First-principles data

| Crystal | Space group | Case | Functional | Remark | E$_f$ [eV/atom] |
|---|---|---|---|---|---|
| Ag1 Li2 P1 | Cmcm, no. 63 | - | DFT (PBEsol) | - | -0.46 |
| C1 Fe2 Ge2 Y1 Zr1 | Cm, no. 8 | - | r2SCAN meta-GGA | - | -0.51 |
| S5 Te3 Ti1 V3 | P3m1, no. 156 | - | r2SCAN+D3(BJ) | - | -0.88 |
| Br3 Cd3 Sb1 | Pm, no. 6 | - | DFT (PBEsol) | - | -0.59 |
| C1 In2 Pb1 | P6$_3$/mmc, no. 194 | - | r2SCAN meta-GGA | - | 0.57 |
| Zn4SSe3 | Amm2 | - | PET-OMat-S (machine-learned potential) | - | -0.73 |
| Ca2Ni2Cu | Immm | - | rMS-RPBEl | doubtful: it includes the strain energy of another functional's geometry | -0.03 |
| Au1 Co2 Pd1 Pt4 | P4mm, no. 99 | - | HSE06 hybrid DFT | doubtful: it includes the strain energy of another functional's geometry | -0.26 |
| Mg1 Na2 S3 Se1 Zr1 | C2/m, no. 12 | C2/m order with 44% unlike pairs | PET-OMAD-S (machine-learned potential) | - | -1.43 |
| In3 Rh2 Ru1 | I4/mmm, no. 139 | I4/mmm order with 67% unlike pairs | r2SCAN meta-GGA | - | -0.36 |
| Cl6 K1 Sc2 | P$\bar{3}$1m, no. 162 | - | DFT-LDA | doubtful: it includes the strain energy of another functional's geometry | -2.33 |
| FeIr4Zn2Sn | P4/mmm | - | DFT-LDA | - | -0.09 |
| LaH2Br | R-3m | - | rev-vdW-DF2 | - | -1.24 |
| Mg1 S2 Sn1 | Pmm2, no. 25 | - | DFT (PBEsol) | - | -0.90 |
| Ag4MnNiGe2S8 | Amm2 | - | DFT (PBEsol) | - | -0.25 |
| CoPd2Ni6 | C2/m | - | SevenNet-0 (machine-learned potential) | - | 0.08 |